First-principles data

Compound	Symmetry	Case	Theory	Remark	Result
K12 O6 W1	No. 147	-	DFT (r2SCAN)	-	crystallographic density Dx 1.85 g/cm^3; formation energy ΔEcp relative to the most competing phases 70 meV atom⁻¹; atomization energy per atom 3.09 eV atom⁻¹; D(EF) 0.25 per eV per atom
Au1 Cs5 O1 Rb4	No. 63	(010) facet	DFT (r2SCAN)	-	γ_surf 0.07 J m-2
Ca1 Te3 Tl4	No. 140	temperature: 300, bands: hse06, carriers: holes, doping: 19	strained cells' levels (r2SCAN, without spin-orbit coupling)	-	DP constant for holes 3.3 eV
Er1 Ga3	No. 221	(110) facet	DFT (r2SCAN)	-	WF 4.25 eV
Ba2 In1 O6 Pb1	No. 225	-	r2SCAN+rVV10	-	shear modulus 62 GPa; E 158 GPa
Cd2 Hg1 Se4 Zn1	No. 115	temperature: 300	Boltzmann equation in PET-MAD, on a structure that the potential relaxed and DFT didn't	-	relative weight of the Wigner coherence term in κ_lat at 300 K (BTE with an ML interatomic potential) 8.08 %; 4ph share of the total scattering rate of heat-carrying phonons at 300 K (phonon BTE with an ML potential) 25.7 %; phonon mean-free-path at a normalised accumulated thermal conductivity of 0.5 at 300 K (Peierls–Boltzmann equation, ML interatomic potential) 9.1 nm; lattice thermal conductivity κa at 300 K (Boltzmann transport, ML potential) 1.44 W/m·K; phononic thermal conductivity κph parallel to the crystallographic b axis at 300 K from the BTE with a machine learning potential (MLP) 1.44 W/m·K; c-axis κ_lat at 300 K from Boltzmann transport with a machine-learned force field 0.79 W/m·K
Cu4 Li5 S12 V3	No. 16	(100) facet	DFT (r2SCAN)	-	γ_surf 0.28 J m-2
Au1 Hf1 Pt2 Sb4 Y1 Zr1	No. 24	-	r2SCAN with independent particles and HSE06's gap	-	variation of the optical absorption onset with polarisation 0.12 eV; electronic contribution to the relative permittivity at the independent-particle level 24.22; theoretical maximum solar cell efficiency for a film 30 nm thick 16.6 %; abs. coeff. (589 nm) 63.56 per μm
Ca6 Li2 O11 Sc4	No. 166	-	DFT (r2SCAN)	the magnetic order is undecided	magnetization M 0.04 μ_B/atom
2H-AuAlO2	P63/mmc	-	DFT (r2SCAN)	-	crystallographic density Dx 9.55 g/cm^3; formation energy ΔEcp relative to the most competing phases 15 meV atom⁻¹; atomization energy per atom 5.26 eV atom⁻¹
Ca1 Mg2 N4 W1	No. 31	-	DFT (r2SCAN)	-	dh 3.7 pC/N; lowest principal piezoelectric d coefficient (E ∥ polar axis) -8.5 pC/N; maximum shear piezoelectric coefficient 18.3 pC/N; maximum thickness-shear mode (TSM) coupling k² 13.9 %
Ga3 K1 P4 Zn1	No. 156	-	DFT (r2SCAN)	-	crystallographic density Dx 3.77 g/cm^3; formation energy ΔEcp relative to the most competing phases 40 meV atom⁻¹
Os1 Ta3 W1	No. 107	spin-orbit: if heavy	the Boltzmann equation for a metal (on r2SCAN's electron-phonon coupling, with PBEsol's spin-orbit correction)	-	ρph(300 K) from r2SCAN with any SOC correction 7.46 uOhm cm; ρel-ph (T = 300 K, lowest-resistivity direction) 6.06 uOhm cm; resistivity anisotropy ρ_max/ρ_min 2.29; r2SCAN electron mean free path at 300 K, including any spin-orbit correction 28.7 nm; electron transport relaxation time τtr at 300 K (Drude model, r2SCAN, incl. any SOC correction) 35.1 fs; ρ(300 K) for 8 nm × 8 nm wire (r2SCAN, SOC-corrected where applicable) 28.4 uOhm cm
Ba1 Cu2 Sn1 Te4	No. 152	temperature: 600, bands: hse06, carriers: electrons, doping: 19	perturbation theory (r2SCAN)	-	electronic contribution to the dielectric constant as entered in AMSET 11.3
Fe3 Gd2 Ni7	No. 12	-	DFT (r2SCAN)	-	bulk elastic modulus 145 GPa
O6 Sc5	No. 12	-	DFT (r2SCAN)	-	shear modulus 106 GPa; E 262 GPa